r2SCAN run on MgPo (Fm-3m, no. 225) finished: relative total energy of the zincblende (ZB) structure = -72 meV per atom